Calculated properties

[DFT (PBEsol)] tetragonal CoRu₇ (space group P4/mmm, no. 123), uniaxially strained by +1.6% along [001]: average lateral strain = -0.474 %